[LAK on r2SCAN geometries] amorphous In-Ga-O with In:Ga = 2:1, Ga atom (bonded to 5 O; 2.98 Å from the defect) at interstitial H (charge -1; as H on metal; nearest metals Ga at 1.6 Å, In at 2.1 Å, Ga at 3.0 Å, Ga at 3.1 Å and Ga at 3.4 Å) (remark: such values missed their lab check; a learned potential made the glass; usually not the lowest form at this charge): ⁷¹Ga quadrupole coupling constant (C_Q) = 11.3 MHz
[r2SCAN+rVV10] HBr on β-Si3N4(0001) with 6.0 Cl and 6.0 NH per nm², non-dissociative adsorption, θ = 0.67 nm⁻²: surface preparation energy (distortion to the adsorption geometry) = 0.00 eV, distortion energy of the adsorbate, E_dist,ads = 0.00 eV, ΔE_int of the deformed adsorbate and slab = -0.16 eV, nonlocal dispersion contribution to the adsorption energy = -0.09 eV, change in zero-point energy upon adsorption = 0.02 eV, highest harmonic vibrational frequency of the adsorbate = 2565 1/cm
[r2SCAN+rVV10//rev-vdW-DF2] reaction NiCp(NO)* → Ni(Cp)* + NO* on Ni-terminated δ-Ni2Si(100) (axes b < a < c) precovered with 13.4 Si per nm², surface cell area 1.05 nm² (remark: the same calculation in rev-vdW-DF2 missed its lab check on clean surfaces' barriers): transition-state energy relative to the gas-phase reactant = -2.53 eV
[HSE06-D3(BJ) on r2SCAN+rVV10 geometries] one HF molecule on free-standing monolayer 1H-MoS2 with two S vacancies, one in each face and as close as they can be, dissociated and chemisorbed (remark: one such state, which may not be the lowest): total spin moment M_s = 2 Bohr magnetons, m_opp,max within the PAW sphere = 0.11 Bohr magnetons, m_max in the PAW sphere = 0.66 Bohr magnetons, calculated band gap at Γ for a periodic sheet of 79 atoms = 1.53 eV
[PBEsol (partly with r2SCAN force constants) + T-matrix] beta-SiC, Ga at the Si position, defect charge of -1 (remark: not checked against measurements; the defect's scattering is probably a little low; a charged defect's resonance can depend on the cell's size): ν_res, lowest resonant scattering frequency of phonons, sharp or broad, from phase shifts = 5.8 THz
[PBEsol on HSE06 geometries] cubic diamond (C), Pt substitutional, charge +1, spin 1/2, about C3v symmetry, nucleus: C with 4 C at 1.52 to 1.55 Å, 2.26 Å from the atom with the most spin, mean of 3 alike: A_iso(¹³C) = 32.4 MHz, anisotropic ¹³C HFC A_aniso (A∥ = A_iso + 2A_aniso) = 3.67 MHz, spin-up minus spin-down electron count in the atom's Voronoi cell = 0.031 electrons
[r2SCAN+rVV10] pristine Ga-O bond near the interface of non-crystalline SiO2 on β-Ga2O3(-201), 0.0 Å into the β-Ga2O3 from interface 1, total charge 0, reaction: Ga-O + H2O → Ga-OH + H-O (remark: one path at one site in one model; the bonds that change differ from those named; not checked against measurements): IS energy referenced to the separated reactants, neutral site and gas-phase H2O = -0.61 eV, E_TS − E(site⁰) − E(H2O, gas) = -0.20 eV, FS energy referenced to the separated reactants, neutral site and gas-phase H2O = -1.01 eV
[HSE06 ΔSCF on r2SCAN+rVV10 geometries] pristine AlN(10-10), C atom (in C2H6N; bonded to 3 H and N; C-N 1.46 Å) of reacted Sn(NMe2)4 (split into C4H12N2Sn (on Al and N), C2H6N (on Al and N) and C2H6N (on Al)), surface concentration Γ = 0.59 nm⁻² (remark: its lab check passed, but had no case like this; other products may be lower): C 1s binding energy (referenced to the vacuum level of the adsorbate-free surface, calibrated to one measured line) = 290.07 eV
[PBEsol at r2SCAN's lattice] hexagonal La2O3 (space group P-3m1), Zr on La's site next to interstitial H, charge 0, C1 but nearly Cs symmetry (remark: the structure may be metastable in r2SCAN): H–La separation averaged over 2 neighbours of the defect's hydrogen atom (70-site supercell, single-k-point sampling) = 2.494 Å
[RPBE//rev-vdW-DF2] reaction NiCp(NO)* → Ni(cyclo[CCHCHCHCH])(NO)* + H* on Si-terminated NiSi2(111) precovered with 5.2 CH3 per nm², surface cell area 1.15 nm² (remark: the reactant is unbound in this method, so this means little): activation barrier relative to the adsorbed reactant = 1.31 eV
[RPBE] diffusion of the pair of substitutional S and a vacancy on Al sites along the (211) twin boundary in θ-CuAl2 (remark: not checked against measurements): segregation energy referenced to the identical defect in bulk CuAl2 (negative values favor segregation) = -0.51 eV
[HSE06 ΔSCF on r2SCAN+rVV10 geometries] α-cristobalite SiO2(101) with 4.9 single silanols per nm², N atom (in a molecule with no bond to the surface; bonded to 2 C and Hf; accepting an H bond from O; one of 3 alike) of intact adsorbed HfCp(NMe2)3, coverage 0.61 per nm² (remark: not checked against measurements): nitrogen 1s core-electron binding-energy shift relative to N bonded to 2 C and Hf in gaseous HfCp(NMe2)3, averaged over 3 such atoms = 0.78 eV
[r2SCAN+rVV10] vacuum-separated Hf0.5Zr0.5O2 (101) slab containing 8 cation planes and constructed from the non-centrosymmetric orthorhombic structure (space group Pca2_1), polar axis along c, alternating Hf and Zr planes, 2 H2O adsorbed per 37 Å² surface cell on each side (remark: not checked against measurements; it may have no barrier to the lower form; sensitive to the arrangement of H; only metastable): ΔE_vac (P+ surface minus P− surface) = -2.00 eV
[optB88-vdW//rev-vdW-DF2] SiH2Cl2(ads) → SiHCl2(ads) + H(ads) on Si-terminated CoSi2(111), PF3-precovered at 1.8 nm⁻², surface cell area 1.12 nm² (remark: the same calculation in rev-vdW-DF2 missed its lab check on clean surfaces' barriers; the clean surface's value is doubtful): coverage-induced shift of the transition-state energy from its clean-surface value, both relative to the gas phase = 0.16 eV
[r2SCAN with HSE06 band edges] ordered Mg0.5Zn0.5O (space group Pmc21, #26), Na at the Zn position, ordered alloy, under the most favorable growth conditions for the defect, Δμ_Na = -1.72 eV and Δμ_Zn = -2.18 eV relative to the elemental phases (remark: the host itself is unstable; the chemical potentials are unsure; not checked against measurements): formation energy at the VBM for charge state +1 = 2.64 eV, formation energy at the VBM for charge state -1 = 3.08 eV, defect formation energy with E_F halfway between the VBM and CBM = 1.14 eV
[B3LYP-D4/C-PCM] InP cluster model In(OH)2(H2O)-PH2 at the intermediate stage of aqueous H3O⁺ acid hydrolysis of its In-P bond, 6 further explicit waters, etchant at 1 mol/L, hydrolysis; at this point: with the bond whole and no new group other than water on the metal: d(In–P) for the bond to the leaving group = 2.723 Å
[LAK with a full core hole on r2SCAN geometries] amorphous In-Zn-O with In:Zn = 5:1, O atom (neighbours Zn at 1.94 Å (which has 4 O), In at 2.02 Å (6 O), In at 2.08 Å (6 O)), sample 3, generated by quenching, no defect introduced, smeared by 1 eV, energy axis anchored to the peak position measured for ZnO (remark: not checked against measurements; a learned potential made the glass): O K-edge XANES peak height (absolute cross section, peak 1 of 4) = 0.78 Mb, X-ray absorption cross-section σ at the 2nd of 4 O K-edge peaks = 0.73 Mb, O K-edge XANES peak cross-section (peak 3 of 4) = 0.69 Mb, O K-edge XAS peak cross-section (peak 4 of 4) = 0.38 Mb
[optB88-vdW//rev-vdW-DF2] reaction Mo(CH2CHCH2)Cp(CO)2* + O* → Mo(cyclo[CCHCHCHCH])(CH2CHCH2)(CO)2* + OH* on Mo(110) precovered with 4.6 O per nm², surface cell area 1.75 nm² (remark: the same calculation in rev-vdW-DF2 missed its lab check on clean surfaces' barriers; the barrier may be too high, as the path starts above the reactants' lowest state; the clean surface's cell may differ in width): coverage-induced shift of the transition-state energy from its clean-surface value, both relative to the gas phase = 1.19 eV
[transition-state theory on r2SCAN+rVV10 with RPBE's prefactor] a single Al adatom at an A step (with a square microfacet) of Ni(111) (remark: this method missed its lab check on barriers): edge-diffusion jump rate per path along the base of the step at 25 °C = 1.4e+06 s⁻¹, edge-diffusion jump rate per path along the base of the step at 100 °C = 3e+07 s⁻¹, edge-diffusion jump rate per path along the base of the step at 250 °C = 9.8e+08 s⁻¹, edge-diffusion jump rate per path along the base of the step at 400 °C = 6.7e+09 s⁻¹
[r2SCAN] amorphous In-Zn-O with In:Zn = 2:1, O atom (bonded to 3 In and 1 Zn at 1.98 to 2.27 Å), quenched, defect-free, sample ID 6 (remark: such values missed their lab check; a learned potential made the glass): ¹⁷O quadrupole coupling constant (C_Q) = -3.03 MHz, asymmetry η_Q of the quadrupole coupling tensor = 0.06
[TASK] interstitial O near the interface of SiO2 with the ±c faces of 4H-SiC, 3.1 Å into the amorphous SiO2 from interface 1, the Si face, (0001), of 4H-SiC against SiO2, bonded to 1 O + 1 Si at charge 0, bonded to 2 Si at charge -2 (remark: one site in one model; the same calculation in HSE06 missed its lab check): U_eff = E(q+1) + E(q−1) − 2E(q) at q = -1 = 0.08 eV
[r2SCAN on HSE06 geometries] cubic GaAs, Zn–vacancy defect pair (Zn_Ga–V_As), charge +1, spin 1/2, about Cs symmetry, nucleus: Zn with 3 As at 2.39 Å, part of the defect, 4.26 Å from the atom with the most spin (remark: this charge is never the stable one): C_Q(⁶⁷Zn) = 53.7 MHz, spin-up minus spin-down electron count in the atom's Voronoi cell = 0.041 electrons
[HSE06] beta-Ga2O3 (space group C2/m, #12), Ge–Zn defect pair (Ge_Ga–Zn_Ga), lowest-energy configuration for each charge state (remark: not checked against measurements): P_min (q = 0), lowest principal value of the elastic dipole tensor P_ij (P > 0 for expansion) = 1.6 eV, intermediate eigenvalue of the elastic dipole tensor in charge state 0 (positive for lattice expansion) = 1.8 eV, highest principal component of the elastic dipole tensor, P_max (charge state 0, positive for expansion of the host) = 1.9 eV
[r2SCAN+rVV10] clean (110)-oriented InAs surface, reaction AsH2C(CH3)3(g) → AsHC(CH3)3* + H* (dissociative adsorption; AsHC(CH3)3 goes to the In atom and H to the As atom) at two bonded surface atoms (bare In and bare As), 1.57 nm² surface cell: As–In distance for the bond formed in the reaction, in the product = 2.63 Å, H–As distance for the bond formed in the reaction, in the product = 1.51 Å
[PBE0-D3(BJ)//ωB97X-D3(BJ)] gas-phase dissociative ionization e⁻ + Hf(GeH3)(NMe2)3 → Hf(NMe2)3 + GeH3⁺ + 2 e⁻ (remark: not checked against measurements): reaction threshold energy from thermochemistry at 0 K = 11.13 eV
[HSE06 on r2SCAN geometries] a-In–Ga–Zn–O with cation ratio In:Ga:Zn = 10:1:1, O atom (bonded to 2 In, 1 Ga and 1 Zn; 3.88 Å from the defect) at interstitial H (charge -1; as H on metal; nearest metals In at 1.8 Å, Ga at 2.3 Å, In at 2.9 Å, In at 2.9 Å and In at 3.7 Å) (remark: such values missed their lab check; a learned potential made the glass; usually not the lowest form at this charge): ¹⁷O quadrupole coupling constant (C_Q) = -3.63 MHz
[HSE06 (relaxed in HSE06)] interstitial O2 in amorphous In-Ga-O (In:Ga = 1:5) (remark: a learned potential made the glass; not checked against measurements, and a related check on crystals missed): standard deviation of the (0/-2) charge transition level across sites adjacent to voids = 0.14 eV, standard deviation of the (0/-1) charge transition level across sites adjacent to voids = 0.30 eV, standard deviation of the (-1/-2) charge transition level across sites adjacent to voids = 0.12 eV
[r2SCAN] bixbyite In2O3 (space group Ia-3), Hf on In's site next to interstitial O, in its lowest form at each charge (remark: the pair may not be bound; the supercell may bias an open shell's anisotropy; not checked against measurements): lowest principal value of the force dipole tensor at defect charge q = +2, Fermi level at the top of the valence band (positive when it dilates the crystal) = 6.9 eV, middle principal elastic dipole moment at charge +2, Fermi level at VBM (sign convention: positive expands the crystal) = 8.3 eV, highest principal component of the elastic dipole tensor, P_max (charge state +2, Fermi level at the valence band maximum, positive for expansion of the host) = 12.9 eV
[r2SCAN-D4//ωB97X-D3(BJ)] the gas-phase dissociative ionization e⁻ + ScCl3(py) → ScCl2(py) + Cl⁺ + 2 e⁻, py: pyridine (remark: not checked against measurements): reaction threshold energy from thermochemistry at 0 K = 18.33 eV
[B3LYP-D4/C-PCM] first intermediate in the aqueous oxidation of the Si-Si bond of Si(OH)-Si at a corner of a ten-atom cage cut from silicon and capped with H, as on a (111) face (a cluster model of silicon) by H2O2 with NH3, 3 further explicit waters, etchant at 1 mol/L, its parts already together, multistep oxidation; at this point: adduct: Si–Si(leaving group) distance = 2.374 Å
[LC-ωPBE-D3(BJ)/SMD//B3LYP-D4] Si-H bond of Si(SiH3)F2-H, a model cluster for silicon, oxidized by aqueous H2O2 in the presence of NH3, stepwise oxidation mechanism, with 3 additional explicit waters, etchant as a preformed complex at 1 M (remark: this method missed its lab check): free energy of the pre-reaction complex with respect to the isolated reactants at 25 °C = 27.1 kJ/mol, activation free energy ΔG‡ from the isolated reactants to TS1 at 25 °C (H transfer with formation of the Si-O bond) = 29.2 kJ/mol, Gibbs free energy of the intermediate (adduct) relative to the separated reactants at 25 °C = -10.4 kJ/mol, TS2 free energy relative to the sum of the isolated reactants (H-O forms as Si-H and O-O break with H transfer, T = 25 °C) = 76.1 kJ/mol, ΔG of the product complex vs. separated reactants (25 °C) = -474.4 kJ/mol
[DD-RSH-CAM] orthorhombic Sb2Se3, Ag at the Sb position, 4c site, 6-fold coordinated by selenium, average site–Se distance 2.95 Å (remark: this charge state isn't settled): nearest-neighbour distance d_NN of Ag (neighbour: Se), charge -2 = 2.71 Å, displacement of Ag from the lattice site in charge state -2 = 0.63 Å, nearest-neighbour distance d_NN of Ag (neighbour: Se), charge -4 = 2.75 Å, displacement of Ag from the lattice site in charge state -4 = 0.44 Å